Q: What does r²SCAN give for Gd2ZrO5 in Cmcm?
A: The mean electron mass is 0.63 m_e.

Q: What does r²SCAN give for intermetallic Sc$_{3}$Mg$_{2}$ in R-3m, no. 166?
A: The volume is 24.3 Å³/atom.

Q: What does r²SCAN give for intermetallic Y$_{12}$Co$_{5}$Ga in Immm, no. 71?
A: The largest spin moment within a sphere is 1.53 μB.

Q: What does r²SCAN shifted to the HSE06 gap give for alpha-PrB$_{3}$O$_{6}$ (remark: 4f levels left out)?
A: The onset of direct absorption at 1 per μm is 7.60 eV, the calculated onset above band gap is 0.26 eV, the onset of direct absorption at 10 per μm is 8.27 eV, the direct absorption at 589 nm is 0.00 per μm and the efficiency of an ideal solar cell 0.5 μm thick by direct absorption is 0.0 %.